DFT results

t-phase Hf0.25Zr0.75O2 (space group P42/nmc) with 3.12 cation% Ge, fully relaxed, single Zr24Hf7GeO64 SQS | DFT (r2SCAN) (remark: not checked against measurements) | pseudocubic short-axis length 5.079 Å | intermediate pseudocubic lattice constant 5.080 Å | largest of the three pseudocubic cell lengths 5.220 Å
initially clean Mo(100) after adsorption of 7.6 F atoms per nm², removal of one surface atom as MoF6(g), simulation cell with a 0.79 nm² cross-section parallel to the surface | RPBE//r2SCAN+rVV10 (remark: not checked against measurements; an upper bound; r2SCAN+rVV10's magnetism here may be an artefact) | E_rem, lowest value among the sites found, any ligands sourced from the surface 7.11 eV
wurtzite-type GaN with indium substituted on 16.7% of the cation sites, (0001) epitaxial film, -2% biaxial strain, alloy modeled by one Ga40In8N48 SQS | DFT-PBEsol (remark: not checked against measurements) | kt2 (electromechanical coupling) 0.9 %
HCl adsorbed on graphite(0001), molecular adsorption, coverage 0.77 nm⁻² | r2SCAN+rVV10 (remark: not checked against measurements) | electronic adsorption energy ΔE_ads, exothermic negative -0.18 eV
the Σ27 (552)[1-10] symmetric tilt grain boundary in CsCl-type IrAl | DFT-PBEsol (remark: not checked against measurements; a lower structure may exist; may depend on the cell's size) | ideal work of separation 3.42 J/m2
aqueous [Ru(C6H4O2)(H2O)4]⁺/[Ru(C6H4O2)(H2O)4] redox couple, ligand, in any protonation state: catecholate | r2SCAN-D4/SMD//B3LYP-D4 with 12 explicit outer waters (remark: the method's mean absolute error on like measurements is 0.30 V) | standard-state reduction potential referenced to SHE -0.65 V
strontium-doped ZrO2 in the polar Pca2_1 phase, Sr on 3.12% of cation sites with compensating V_O on 1.56% of O sites, biaxially strained (+2%) (001) film, one Zr31SrO63 special quasi-random supercell, monodomain state, direction 1 the long axis and direction 3 the polar axis, with P measured from fluorite | r2SCAN+rVV10 (remark: not checked against measurements) | elastic stiffness coefficient c44 (Voigt notation) 78 GPa | elastic stiffness coefficient c55 (Voigt notation) 62 GPa | elastic stiffness coefficient c66 (Voigt notation) 91 GPa
Ca3Ni7B2 [R-3m], r2SCAN structure | LAK + Boltzmann transport with a constant mean free path (remark: the same calculation in r2SCAN missed its lab check; so anisotropic that a polycrystal's value can lie far from the mean) | ordinary Hall effect (OHE) coefficient in a weak a-axis magnetic field at 295 K (negative for electrons) -13.3 ×10⁻¹⁰ m³/C | initial slope dρ_H/dB of the ordinary Hall resistivity at 295 K for B ∥ c (negative if electron-like) -2.48 ×10⁻¹⁰ m³/C | directionally averaged low-field Hall coefficient R0 at T = 295 K -9.72 ×10⁻¹⁰ m³/C
gaseous CdF2, name: cadmium difluoride | ωB97M-V without VV10//ωB97X-D3(BJ) | μ_tot 0.01 D
In-Ga-Zn oxide (amorphous, 2:1:1 metal atomic ratio), O atom (bonded to 1 In, 1 Ga and 1 Zn; 3.01 Å from the defect) at an O vacancy holding one H (charge -1; as H on metal; the missing O was bonded to 1 In, 1 Ga and 1 Zn; nearest metals Zn at 1.9 Å, In at 2.2 Å, Ga at 2.4 Å, Ga at 3.0 Å and Ga at 3.4 Å) | HSE06 on r2SCAN geometries (remark: such values missed their lab check; a learned potential made the glass; metals trap two of the electrons, and in HSE06 such forms are almost never as stable as charge +1; includes a lasting rearrangement of the glass) | NQCC C_Q for ¹⁷O 4.19 MHz
reaction Ir(EtCp)(CO)2* + O* → Ir(cyclo[C(CHCH3)CHCHCHCH])(CO)2* + OH* on Ir(111) | RPBE//rev-vdW-DF2 (remark: this method puts whole depositions too far uphill) | ΔE_rxn (species adsorbed separately) -0.24 eV
aq. reaction producing SiF4 + SiF2(OH)2 from HF + SiF2(OH)(OSiF3), un-ionized molecules at 1 M in pure water, without explicit solvation | LC-ωPBE-D3(BJ)/SMD//B3LYP-D4 (remark: checked against only a few measurements; the continuum hydrates HF too weakly) | ΔrG(25 °C) -19.1 kJ mol⁻¹
gas-phase dissociative attachment (e + Zr(CF3)Cl3 → CF3⁻ + ZrCl3) | ωB97M-V//ωB97X-D3(BJ) (remark: not checked against measurements) | thermodynamic threshold (T = 0 K) 0.99 eV
SiO2 (amorphous, dried, strained and exposed Si, free OH: 1.4/nm²), O atom (in C5HF6O2; bonded to C, and to Si of the surface) of reacted hexafluoroacetylacetone (enol) (split into C5HF6O2 (on Si) and H (on O)), θ = 0.69 nm⁻² | HSE06 ΔSCF on r2SCAN+rVV10 geometries (remark: its lab check passed, but had no case like this; one small patch, and a learned potential made the glass; the surface is metastable, as it has a lower form; other products may be lower) | O 1s XPS binding energy referred to the vacuum level of the surface before adsorption and calibrated to a single measured peak 539.40 eV | O 1s binding energy shift relative to the substrate peak 1.24 eV
copper [Fm-3m, no. 225], free-standing (111) slab, 0.83 nm thick,, 4-atomic-layer-thick film | RPBE on rescaled r2SCAN geometries | density of states at the Fermi level 0.345 states/(eV atom)
dissociative electron ionisation of isolated IrCl3(NH2) (products: IrCl3, NH2⁺, 2 e⁻) | PBE0-D3(BJ)//ωB97X-D3(BJ) (remark: not checked against measurements) | thermodynamic threshold (T = 0 K) 13.69 eV
molybdenum mononitride [Pnma, no. 62], Si diffusion by exchange with a vacancy, substituting for Mo, with an Mo vacancy partner, cell setting b < c < a | RPBE on r2SCAN geometries (remark: the same calculation in r2SCAN missed its lab check; the perfect host can distort, which makes this less sure; a structure wasn't relaxed in its final electronic state; may not be converged with the cell's size) | Q at fixed vacancy concentration 1.87 eV
gas-phase electron–FeH(CO)3 collision process yielding the Fe(CO)3⁺ fragment ion, a neutral H atom and 2 free electrons | B2GP-PLYP-D3(BJ)//ωB97X-D3(BJ) (remark: not checked against measurements) | thermodynamic threshold (T = 0 K) 10.06 eV
monoclinic zirconia, Pb substitutional on Zr, charge 0, atom: Zr with 7 O at 2.05 to 2.28 Å, 3.5 Å from the defect | r2SCAN ΔSCF (remark: such values missed their lab check, which had only other elements) | Zr 3d core-level shift (CLS) referenced to the ideal bulk crystal -0.08 eV | initial-state term of ΔEB(Zr 3d) (defective minus perfect crystal) -0.08 eV | screening contribution to the Zr 3d binding-energy shift with respect to the pristine crystal 0.00 eV
ZnO (hexagonal, P63mc) with 6.25% Sc occupancy on the Zn site (2.6×10²¹ cm⁻³), periodic charge-neutral doping, pristine r2SCAN lattice constants, SOC not included | TASK on r2SCAN geometries (remark: not checked against measurements) | number of conduction electrons per impurity atom 1
(2×1)-reconstructed Si(100) surface with each dimer atom capped by one F, C atom (in CH3AlCl; bonded to 3 H and Al) of reacted AlMe2Cl (split into CH3AlClF (with F from the slab, on F) and CH3 (on Si)), θ = 0.85 nm⁻² | PBEsol ΔSCF on r2SCAN+rVV10 geometries (remark: its lab check passed, but had no case like this; other products may be lower) | C 1s XPS binding energy referred to the vacuum level of the surface before adsorption and calibrated to a single measured peak 289.83 eV
indium arsenide [F-43m, no. 216], coherent twin interface on the (111) plane, rotation twin, +2% biaxial in-plane strain (tension positive) | DFT (r2SCAN) (remark: not checked against measurements) | planar fault energy 18.3 mJ/m²
C54 TiSi2 with Si substituted on Ti sites at the (101) twin boundary, one antisite atom per 0.80 nm², with a the shortest axis and c the longest | DFT-PBEsol (remark: not checked against measurements) | Rice-Wang change in cleavage energy per antisite atom, negative when the antisite atom embrittles, with the atom at its minimum-energy site on either fracture surface -2.37 eV
4H-silicon carbide, pair made of a B substitutional on Si and a C monovacancy, global-minimum configuration found for each charge state | hybrid DFT (HSE06) (remark: not checked against measurements) | lowest principal elastic dipole moment at charge 0 (positive sign: defect expands the lattice) -22.2 eV | intermediate eigenvalue of the elastic dipole tensor in charge state 0 (positive for lattice expansion) -6.6 eV | maximum eigenvalue of the elastic dipole tensor Pij for q = 0 (positive = expansive) 0.1 eV
non-crystalline InGaZnO4 with 6.9 surface OH per nm², reaction O-Ti(NMe2)3* + H2O → O-Ti(NMe2)2(OH)* + HNMe2 (co-reactant's ligand exchange; following O-H* + Ti(NMe2)4 → O-Ti(NMe2)3* + HNMe2; the grafted Ti is bonded to two O of the surface), cell cross-section 1.16 nm² parallel to the surface | transition-state theory on HSE06-D3(BJ)//r2SCAN+rVV10 (remark: r2SCAN+rVV10 missed its lab check on barriers; a higher saddle may lie on the way; one patch of a glass that a learned potential made; the products lie above the transition state) | log10 r (r in s⁻¹ per free site), from the gas phase at 1 Torr and 200 °C 2.8 | log10 r (r in s⁻¹ per free site), from the gas phase at 1 Torr and 300 °C 2.6 | log10 r (r in s⁻¹ per free site), from the gas phase at 1 Torr and 400 °C 2.4 | log10 of the rate coefficient in s⁻¹ for crossing the barrier out of the adsorbed state at 100 °C 1.9 | log10 of the rate coefficient in s⁻¹ for crossing the barrier out of the adsorbed state at 200 °C 4.0 | log10 of the rate coefficient in s⁻¹ for crossing the barrier out of the adsorbed state at 300 °C 5.4
HfO2 [Pca21], F on O's site next to N on O's site, in its lowest form at each charge | hybrid DFT (HSE06) (remark: the supercell may bias an open shell's anisotropy; not checked against measurements) | lowest principal value of the elastic dipole tensor for q = +1, EF = E_VBM (positive = expansive) 0.5 eV | P2 (principal elastic dipole components ordered P1 ≤ P2 ≤ P3, positive = expansive), q = +1, EF = E_VBM 3.8 eV | highest elastic dipole principal value for the defect with charge +1, Fermi level at the top of the valence band (expansion positive) 6.4 eV
the reaction C2H4* → CH2CH* + H* on Al/Sc-terminated Al3Sc(111) | harmonic transition-state theory on optB88-vdW//rev-vdW-DF2 (remark: the same calculation in rev-vdW-DF2 missed its lab check on barriers) | log10(kf/s⁻¹) at 200 °C 3.5 | log10(kf/s⁻¹) at 300 °C 5.2 | log10(kf/s⁻¹) at 400 °C 6.4 | log10(k_rev/s⁻¹) at 300 °C, per site at unit coverages 5.5 | log₁₀ of the surface reaction probability per collision from the gas phase at 300 °C -3.3
gas-phase dissociation Ru(EtCp)(CO)2 → Ru(CO)2 + EtCp | PBE0-D3(BJ)//ωB97X-D3(BJ) (remark: not checked against measurements) | 0 K bond dissociation energy 4.06 eV
gaseous NEtMe2⁺, doublet, cation of: ethyldimethylamine | ωB97X-D3(BJ) | least positive Hirshfeld (stockholder) charge carried by any one CH3 group 0.13 e | highest Hirshfeld charge on any CH3 group 0.29 e | Hirshfeld fragment charge q(CH2) 0.19 e | net Hirshfeld charge on the N atom 0.10 e | lowest spin population on any one CH3 group from Hirshfeld analysis 0.06 | highest Hirshfeld spin population on one CH3 group 0.12
rutile (titanium dioxide), Ta interstitial defect | DD-RSH-CAM (remark: a lower state may be missing; spin-orbit coupling matters here, and is left out; less sure for a partly filled d or f shell; the guest may have taken a host atom's site; this method missed its lab check) | transition level (4+/3+) above Ev 3.69 eV | transition level (4+/3+) below Ec 0.38 eV
gas-phase reaction Si(CH3)3(N(CH3)2) → Si(CH2)(CH3)(N(CH3)2) + CH4 | transition-state theory on ωB97M(2)//PBE0-D3(BJ) with Lindemann falloff (remark: the same calculation in ωB97M-V missed its lab check on main-group rates) | log10 of the rate constant in s⁻¹ at 300 °C in 100 Pa of N2 -18.8
SiHCH3* → CH3* + SiH* over Ni-terminated δ-Ni2Si (100) (b < a < c) | harmonic transition-state theory on optB88-vdW//rev-vdW-DF2 (remark: the same calculation in rev-vdW-DF2 missed its lab check on barriers) | log10(kf/s⁻¹) at 200 °C 2.2 | log10(kf/s⁻¹) at 300 °C 4.0 | log10(kf/s⁻¹) at 400 °C 5.2 | log10(k_rev/s⁻¹) at 300 °C, per site at unit coverages 8.7